Calculated properties

When AgMg2InS4 [Cm] is calculated with strained cells' stresses (r2SCAN), the longitudinal elastic constant cl (input to AMSET) is 78 GPa.